DFT results

With HSE06 on r2SCAN geometries, we obtain for an O atom (bonded to 1 In and 2 Ga; 2.69 Å from the defect) at an O vacancy holding two H (charge 0; as two H on metals; the missing O was bonded to 2 In and 2 Ga; nearest metals Ga at 2.2 Å, Ga at 2.2 Å, In at 2.3 Å, In at 2.8 Å and In at 3.4 Å) in amorphous In-Ga oxide (In:Ga = 1:1) (remark: such values missed their lab check; a learned potential made the glass) a C_Q(¹⁷O) of 6.25 MHz.

With transition-state theory on RPBE with r2SCAN+rVV10's prefactor, we obtain for a single Sn atom adsorbed at a close-packed step of Cu(100) (remark: the same calculation in r2SCAN+rVV10 missed its lab check on barriers) a step-down hop rate per path at 25 °C of 0.22 s⁻¹, a step-down hop rate per path at 100 °C of 91 s⁻¹, a step-down hop rate per path at 250 °C of 88000 s⁻¹ and a step-down hop rate per path at 400 °C of 3.9e+06 s⁻¹.

With rev-vdW-DF2//r2SCAN+rVV10, we obtain for Ru(0001) precovered with 1/4 ML O in hcp hollow sites (2×2) after adsorption of 15.9 Cl atoms per nm² (in-plane supercell area: 1.01 nm2) (remark: a rebuilt layer, which a real surface needn't reach; r2SCAN+rVV10 missed its lab check on level shifts) a work-function difference, modified minus unmodified surface of 0.93 eV.

Calculations on a substrate-free ZrO2 film 8 cation layers thick, cut parallel to the (201) plane of the antipolar Pbca crystal (Miller indices referred to a 10.1 × 5.3 × 5.1 Å cell, 6 H2O adsorbed per 75 Å² surface cell on each side) with LDA on r2SCAN+rVV10 geometries (remark: not checked against measurements; some molecules are loosely bound and turn easily; sensitive to the arrangement of H) yield an absolute electrostatic potential energy difference between the vacuum regions on either side of the slab of 0.00 eV.

With r2SCAN on r2SCAN+rVV10 geometries, we obtain for a surface Ta atom (bonded to H and 10 Ta, and to As of the adsorbate; 0.1 Å above the adsorbate-free surface's top heavy atom; one of 2 alike) beside reacted AsH3 (split into As (on Ta) and 3 × H (on Ta)) on bare Ta(110) (coverage 0.81 per nm²) (remark: other products may be lower) a Ta Bader charge (ground state) of 0.43 e, a Q_Bader of Ta (final state, incl. core-hole charge) of -0.31 e and a max–min spread in initial-state Ta 4f7/2 chemical shifts among like atoms of 0.30 eV.

Calculations on the reaction Zr* + 4 F* + CH3COOH(g) → ZrF3(CH3COO)(g) + HF(g) at the added Zr atom (originally bonded to 6 F) on β-ZrF4(100) bearing one additional ZrF4 unit (in-plane supercell area: 1.54 nm2) with r2SCAN+rVV10 (remark: this method missed its lab check on which materials etch) yield a ΔE_rxn per atom removed (overall reaction) of 2.13 eV.

With rev-vdW-DF2//r2SCAN+rVV10, we obtain for the ligand transfer O* + CF4 → O-CF3* + F*, which hands F to a top Ti atom (originally bonded to 5 O) on pristine anatase TiO2(101) (in-plane supercell area: 1.55 nm2) (remark: not checked against measurements) an energy barrier from the adsorbed state of 2.25 eV, a saddle-point energy relative to the separated reactants of 2.06 eV, an activation energy of the reverse reaction of 3.19 eV and an overall barrier (largest rise from any state to a later one) of 2.25 eV.

With one-shot HSE06 on r2SCAN+rVV10 orbitals and geometries, we obtain for a substrate-free ZrO2 film 6 cation layers thick, cut parallel to the (111) plane of the monoclinic P21/c crystal (no adsorbates, 1 Si_Zr per 49 Å² supercell, dopants in the mid-film layers) (remark: not checked against measurements; the k-mesh can miss a band edge) a higher of the two faces' vacuum levels minus the valence band edge energy of 7.83 eV, a depth of the valence band maximum below the lower of the two surface vacuum levels of 7.42 eV, an electron affinity of the surface with the higher vacuum level of 2.79 eV, an electron affinity (E_vac − EC), lower-E_vac surface of 2.37 eV and a calculated band gap (counting any surface states) of 5.0 eV.